a single Cu adatom at a close-packed step, with Si in every second site of its edge, of Cu(100) by r²SCAN+rVV10 (remark: the added element's arrangement is assumed) → minimum Cu distance at the step's foot 2.38 Å, Bader atomic charge at the step foot 0.01 e, magnitude of the Hirshfeld-partitioned spin moment at the step foot 0.00 μB